Simulation summary

MgZn7S5Se3 (Cm), As substituting for S (site 3 of 5), 1 in 10 by DFT-r2SCAN -> unit-cell parameter a 26.65 Å, lattice parameter b 3.923 Å, cell length c 6.730 Å, doped-site bond distance d_avg, averaged over the 4 nearest neighbours 2.412 Å, ΔV_atom/V_atom 0.811 %
magnesium hexafluorotitanate (Fm-3m), Ca at the Mg position, 1 out of 8 by DFT-r2SCAN -> unit-cell parameter a 7.643 Å, doped-site bond distance d_avg, averaged over the 6 nearest neighbours 2.202 Å, ΔV_atom/V_atom -1.726 %
hafnium disilicide (C2/c), Sc at the Hf position, 1 out of 10 by DFT-r2SCAN -> unit-cell parameter a 3.664 Å, lattice parameter b 14.64 Å, cell length c 3.634 Å, doped-site bond distance d_avg, averaged over the 10 nearest neighbours 2.783 Å, ΔV_atom/V_atom 0.322 %
strontium zinc silicate (P-42_1m), Mg at the Zn position, 1 out of 4 by DFT-HSE06 -> unit-cell parameter a 8.018 Å, cell length c 5.180 Å, doped-site bond distance d_avg, averaged over the 4 nearest neighbours 1.943 Å, ΔV_atom/V_atom -0.014 %